DFT-r2SCAN predicts that the (100) surface plane of xenotime-type LuPO4 has a VBM depth below vacuum of 7.69 eV.
r2SCAN+rVV10 predicts that the (102) surface plane of BaZnSbF (space group P4/nmm) has a VBM depth below vacuum of 3.37 eV.
DFT-r2SCAN gives the (010) surface plane of W3I7 (space group C2/c) a VBM depth below vacuum of 5.86 eV.
DFT-r2SCAN predicts that the (0001) surface of Ba3FeTa2O9 (space group P-3m1) has a VBM depth below vacuum of 2.17 eV.
r2SCAN+rVV10 predicts that the (001) surface plane of PbCu2S2 (space group Pnma) has a VBM depth below vacuum of 4.07 eV.
r2SCAN+rVV10 gives the (101) surface plane of SrV2O5 (space group Pmmn) a VBM depth below vacuum of 3.97 eV.
r2SCAN+rVV10 predicts that the (001) surface plane of Ba3AlSb3 (space group Cmce) has a VBM depth below vacuum of 3.34 eV.
DFT-PBEsol gives the (121) surface plane of YAP (YAlO3) a VBM depth below vacuum of 6.44 eV.
DFT-r2SCAN predicts that the (011) surface plane of K2Si4O9 (space group P-1) has a VBM depth below vacuum of 4.64 eV.
DFT-r2SCAN predicts that the (10-11) surface plane of Ba2Sn(AsO4)2 (space group R-3m) has a VBM depth below vacuum of 4.88 eV.
r2SCAN+rVV10 predicts that the (001) surface plane of Cs2UO4 (space group I4/mmm) has a VBM depth below vacuum of 3.39 eV.
DFT-r2SCAN gives the (31-1) surface of Cd2Ti3O8 (space group C2/m) a VBM depth below vacuum of 7.07 eV.
DFT-r2SCAN predicts that the (21-34) surface plane of Sr3WO6 (space group R-3) has a VBM depth below vacuum of 3.94 eV.
r2SCAN+rVV10 gives the (010) surface plane of Ca5UN5 (space group C2/m) a VBM depth below vacuum of 2.43 eV.
DFT-r2SCAN gives the (001) surface of VSe2I2 (space group C2/m) a VBM depth below vacuum of 5.76 eV.
DFT-r2SCAN gives the (110) surface plane of ZrSnO3 (space group I4/m) a VBM depth below vacuum of 5.51 eV.
r2SCAN+rVV10 predicts that the (130) surface of BiMg2O2(PO4) (space group Cmcm) has a VBM depth below vacuum of 5.45 eV.
DFT-r2SCAN predicts that the (121) surface plane of Ca3Ta2O8 (space group I41/a) has a VBM depth below vacuum of 5.88 eV.
DFT-r2SCAN gives the (010) surface of TlP5 (space group Pmc21) a VBM depth below vacuum of 4.83 eV.
DFT-r2SCAN gives the (101) surface of witherite (BaCO3) (space group Pnma) a VBM depth below vacuum of 5.19 eV.
r2SCAN+U+rVV10 predicts that the (10-12) surface plane of Ti2GeO6 (space group P-31m) has a VBM depth below vacuum of 7.90 eV.
r2SCAN+U gives the (100) surface plane of K2Mn3F8 (space group C2/m) a VBM depth below vacuum of 3.35 eV.
DFT-r2SCAN predicts that the (0001) surface plane of SrCa2P2 (space group P-3m1) has a VBM depth below vacuum of 3.08 eV.
DFT-r2SCAN predicts that the (110) surface of Sn3Se4 (space group Pbam) has a VBM depth below vacuum of 5.21 eV.